DFT results

Within PBEsol, zeta-Nb4C3 is found to have a formation enthalpy of -0.63 eV per atom. Within r2SCAN, ordered Si0.5Ge2.5Sb4 [Pm, monoclinic] (remark: doubtful: it includes the strain energy of another functional's geometry) is found to have a formation enthalpy of 0.34 eV per atom. Within PBE, TaV3Pd2C [Fd-3m, cubic] is found to have a formation enthalpy of -0.19 eV per atom. Within LDA, ScInC3N6 [R3c, rhombohedral] (remark: doubtful: it includes the strain energy of another functional's geometry) is found to have a formation enthalpy of -0.57 eV per atom. Within r2SCAN, SrTi2HfO6 [R32, rhombohedral] (remark: doubtful: it includes the strain energy of another functional's geometry) is found to have a formation enthalpy of -3.18 eV per atom. Mg2AsBr [R3m, rhombohedral] was studied in PBE, where its formation enthalpy equals -0.76 eV per atom. Ge3ZrHf2O9 [P4/mmm] was studied in LDA, where its formation enthalpy equals -2.45 eV per atom. BeCd3Se2Te2 [P3m1, trigonal] was studied in PBE+D3 (remark: doubtful: it includes the strain energy of another functional's geometry), where its formation enthalpy equals -0.40 eV per atom.